compound, space group, method, remark, top optical phonon [cm⁻¹]
LiYPdPb, F-43m, DFT (PBEsol), without LO-TO splitting, 322